PBEsol predicts that TaCrP8 (space group C2) (+1% biaxial strain in the (001) plane) has a density of states within about 0.2 eV of the Fermi level of 0.259 states/eV per atom, an energy relative to the unstrained cell of 3.475 meV/atom and a mean in-plane stress, positive in tension of 3.541 GPa.
WC predicts that ZnCo4Fe2Si (space group R-3m) (remark: doubtful) has a density of states within about 0.2 eV of the Fermi level of 0.286 states/eV per atom and a spin polarisation near the Fermi level of 54.90 %.
PBE predicts that hcp Au (space group P63/mmc) (+1% biaxial strain in the (11-20) plane, other dimensions held) (remark: doubtful) has a density of states within about 0.2 eV of the Fermi level of 0.313 states/eV per atom.
r²SCAN predicts that MoNbS4 (space group P-6m2) has a density of states within about 0.2 eV of the Fermi level of 0.447 states/eV per atom.
LDA predicts that IrMgP2 (space group R3m) has a density of states within about 0.2 eV of the Fermi level of 0.494 states/eV per atom and a mean Fermi velocity of 5.141 10⁵ m/s.
PBE predicts that AlMo2C MAX phase (at a pressure of 3 GPa) has a density of states within about 0.2 eV of the Fermi level of 0.495 states/eV per atom.
LDA predicts that hexagonal nickel monosulfide (biaxially strained by -1.2% in the (0001) plane) has a density of states within about 0.2 eV of the Fermi level of 0.585 states/eV per atom, a mean Fermi velocity of 3.644 10⁵ m/s, an energy relative to the unstrained cell of 2.907 meV/atom and a mean in-plane stress, positive in tension of -3.154 GPa.
PBEsol gives Zr3Sn (space group Fm-3m) (+1.5% uniaxial strain along [111]) a density of states within about 0.2 eV of the Fermi level of 1.464 states/eV per atom, a mean Fermi velocity of 2.213 10⁵ m/s, an energy relative to the unstrained cell of 2.079 meV/atom and a uniaxial stress, positive in tension of 2.012 GPa.
PBE predicts that NiRuSi4 (space group R-3m) has a density of states within about 0.2 eV of the Fermi level of 0.347 states/eV per atom.
r²SCAN predicts that AgCa (space group Cmcm) has a density of states within about 0.2 eV of the Fermi level of 0.563 states/eV per atom and a mean Fermi velocity of 5.854 10⁵ m/s.
PW91 gives Nb2TaCO2 (space group Cm) (+1.5% strain along the [010] axis, no transverse cell relaxation) a density of states within about 0.2 eV of the Fermi level of 0.525 states/eV per atom.
WC gives rock-salt lanthanum monosulfide (space group Fm-3m) a density of states within about 0.2 eV of the Fermi level of 0.550 states/eV per atom and a mean Fermi velocity of 7.181 10⁵ m/s.
LDA (VWN) predicts that TaWO4 (space group Cmmm) has a density of states within about 0.2 eV of the Fermi level of 0.442 states/eV per atom.
PBE predicts that HfGe (space group Fm-3m) has a density of states within about 0.2 eV of the Fermi level of 0.267 states/eV per atom and a mean Fermi velocity of 4.948 10⁵ m/s.
PBE gives LaPt2Si (space group R-3m) a density of states within about 0.2 eV of the Fermi level of 0.461 states/eV per atom and a mean Fermi velocity of 6.157 10⁵ m/s.
PW91 gives AuNi2Ir (space group Pmmm) a density of states within about 0.2 eV of the Fermi level of 1.478 states/eV per atom, a mean Fermi velocity of 2.053 10⁵ m/s, a spin polarisation near the Fermi level of -1.02 % and a largest spin moment on one atom of 0.302 μB.
PW91 predicts that Nb4Zr2C3 (space group P-3m1) has a density of states within about 0.2 eV of the Fermi level of 0.626 states/eV per atom.
PBEsol predicts that AlPtTa6 (space group Pm-3) (in the unit cell of Mo6PtAl) has a density of states within about 0.2 eV of the Fermi level of 1.154 states/eV per atom.
r²SCAN predicts that NiZrGe2Si2 (space group C2) has a density of states within about 0.2 eV of the Fermi level of 0.525 states/eV per atom.
PW91 predicts that CrTiCSi (space group R3m) (at a pressure of 6 GPa) has a density of states within about 0.2 eV of the Fermi level of 0.934 states/eV per atom and a mean Fermi velocity of 2.329 10⁵ m/s.
PBE gives PdAu3Ag (space group P3m1) a density of states within about 0.2 eV of the Fermi level of 0.334 states/eV per atom.
PBEsol predicts that Ti3TaSi4 (space group Pmmm) (+0.8% uniaxial strain parallel to [100]) has a density of states within about 0.2 eV of the Fermi level of 0.586 states/eV per atom, an energy relative to the unstrained cell of 0.500 meV/atom and a uniaxial stress, positive in tension of 1.263 GPa.
optB88-vdW predicts that MoCrN2 (space group P-3m1) ((11-20) in-plane biaxial strain of -2.25%, no out-of-plane cell relaxation) (remark: doubtful) has a density of states within about 0.2 eV of the Fermi level of 0.636 states/eV per atom and a mean Fermi velocity of 4.551 10⁵ m/s.
PBEsol gives Sn4Ni3Pd (space group Pm) (biaxially strained by +1% in the (100) plane) a density of states within about 0.2 eV of the Fermi level of 0.295 states/eV per atom and a mean in-plane stress, positive in tension of 0.784 GPa.
RPBE+D3 predicts that Na2PbNP (space group P4/mmm) has a density of states within about 0.2 eV of the Fermi level of 1.043 states/eV per atom.
PBEsol gives VNbO4 (space group Cmmm) (+0.5% biaxial strain in the (001) plane) a density of states within about 0.2 eV of the Fermi level of 0.545 states/eV per atom, a spin polarisation near the Fermi level of 81.52 %, a largest spin moment on one atom of 1.470 μB, an energy relative to the unstrained cell of 0.491 meV/atom and a mean in-plane stress, positive in tension of 1.859 GPa.
PBE gives PtPdTe2 (space group P-3m1) (+2.4% uniaxial strain parallel to [1-100]) a density of states within about 0.2 eV of the Fermi level of 0.527 states/eV per atom, an energy relative to the unstrained cell of 1.981 meV/atom and a uniaxial stress, positive in tension of 1.157 GPa.
LDA gives Al6CuCo (space group P-6m2) a density of states within about 0.2 eV of the Fermi level of 0.386 states/eV per atom.
LAK predicts that Fe3Co (space group P4/mmm) has a density of states within about 0.2 eV of the Fermi level of 0.355 states/eV per atom, a mean Fermi velocity of 5.199 10⁵ m/s, a spin polarisation near the Fermi level of -35.14 % and a largest spin moment on one atom of 2.859 μB.
PBE gives AuBiSe2 (space group P3m1) a density of states within about 0.2 eV of the Fermi level of 0.256 states/eV per atom and a mean Fermi velocity of 4.373 10⁵ m/s.
r²SCAN predicts that NiCu4 (space group C2/m) has a density of states within about 0.2 eV of the Fermi level of 0.411 states/eV per atom.
PBEsol gives GeSiCSn (space group Pmm2) a density of states within about 0.2 eV of the Fermi level of 0.264 states/eV per atom and a mean Fermi velocity of 8.369 10⁵ m/s.